{"formula": "HfSi2", "sg": "C2/c", "case": "In substituting for Si (next to 4 Hf and 4 Si), 1 in 20", "xc": "GGA-PBEsol", "N(E) within ~0.4 eV of EF [states/eV per atom]": 0.232}
{"formula": "W3Ta3C2N4", "sg": "#156", "case": "neutral missing N atom (site 1 of 4), 48 atoms per supercell", "xc": "r²SCAN", "N(E) within ~0.4 eV of EF [states/eV per atom]": 0.214}
{"formula": "Zr3HfN4", "sg": "#187", "case": "neutral missing Zr atom (site 1 of 2), 32 atoms per supercell", "xc": "GGA-PBEsol", "N(E) within ~0.4 eV of EF [states/eV per atom]": 0.267}
{"formula": "GaCr3V4", "sg": "#123", "case": "neutral Cr on the Ga site, 32 atoms per supercell", "xc": "HSE", "N(E) within ~0.4 eV of EF [states/eV per atom]": 0.694}
{"formula": "Sn4In2CuAu", "sg": "#156", "xc": "SG4", "N(E) within ~0.4 eV of EF [states/eV per atom]": 0.463}
{"formula": "Ca5Ge3H", "sg": "#69", "case": "Bi substituting for Ge (9-fold site), 1 in every 12 substituted", "xc": "vdW-DF2", "N(E) within ~0.4 eV of EF [states/eV per atom]": 0.483}
{"formula": "CuY4SeS2", "sg": "#10", "case": "Sc substituting for Y (next to 2 Cu, 3 S and 1 Se), 1 in every 16 substituted", "xc": "r2SCAN+SOC", "N(E) within ~0.4 eV of EF [states/eV per atom]": 0.505}
{"formula": "NbTi3N", "sg": "#166", "case": "W substituting for Nb, 1 in every 7 substituted", "xc": "GGA-PBEsol", "N(E) within ~0.4 eV of EF [states/eV per atom]": 0.667}